{"formula": "ferroelectric orthorhombic hafnium oxide", "case": "(Y_Hf + H_i) complex, charge 0, C1 symmetry, local vibrational mode: the 2nd highest of 2, a bend or wag of H across its bond to O", "xc": "DFT (r2SCAN)", "harmonic wavenumber shift Δν for ¹⁸O-for-¹⁶O substitution at one oxygen atom 0.97 Å from the defect's hydrogen [cm⁻¹]": -2.1}
{"formula": "initially bare cubic TaN(100), then modified (added O: 1.3 per nm²)", "case": "recoil ejection of O from the surface, kick along the outward normal to the O atom, which has 1 O-Ta bond to the surface and is outermost, 0.77 nm² cell at 0 K", "xc": "r2SCAN molecular dynamics", "remark": "not checked against measurements", "estimated outward kinetic energy of the ejected O atom after a recoil of 9.124 eV [eV]": 0.12, "estimated outward kinetic energy of the ejected O atom after a recoil of 12.69 eV [eV]": 3.81}